DFT results

- Ca6As3O2 in Fmmm, Sb substituting for As (8-fold site), 1 in 9: DFT-PBEsol ΔE_sub 0.7 eV
- ordered Cd0.875Zn0.125Te in P3m1, As-for-Te substitution (site 3 of 8), 1 in 24: DFT-r2SCAN ΔE_sub 1.6 eV
- Cu2ZnSnSe3Te in Cm, Au substituting for Zn, 1 in 4: DFT-HSE06 (remark: doubtful: it includes the strain energy of another functional's geometry) ΔE_sub 1.9 eV
- Zr5Ge3N in P6_3/mcm, P-for-N substitution, 1 in 4: r2SCAN+SOC (remark: doubtful: it includes the strain energy of another functional's geometry) ΔE_sub 1.5 eV